Calculated properties

Crystal, Space group, Theory, Upper limit of the phonon spectrum [1/cm], Highest zone-center longitudinal optical phonon frequency [1/cm], DOS-weighted average phonon frequency ω_av [1/cm], Debye temperature θ_D from the average phonon frequency [K], Largest frequency gap in the phonon band structure [1/cm], E_ZPE [meV/atom]
BiSF, "Pnma, no. 62", r²SCAN+rVV10, 335, 335, 176, 337, 0, 32.7
BaZn2As2, "P-3m1, no. 164", DFT-r2SCAN, 214, 214, 128, 246, 9, 23.9
Ba2SrO3, "P-3m1, no. 164", DFT-r2SCAN, 427, 427, 178, 342, 0, 33.1
HfZr3S8, "R-3m, no. 166", r²SCAN+rVV10, 349, 345, 217, 415, 0, 40.3